Simulation summary

With r2SCAN, we obtain for Al4GeO8 (C2/m) (+1% uniaxial strain along [100]) an E(ε) − E(0) of 0.510 meV/atom and a uniaxial stress σ (positive in tension) of 1.703 GPa.
With r2SCAN, we obtain for γ-triphosphorus pentanitride (Imm2) (-2% [100] uniaxial strain) an E(ε) − E(0) of 11.07 meV/atom and a uniaxial stress σ (positive in tension) of -19.00 GPa.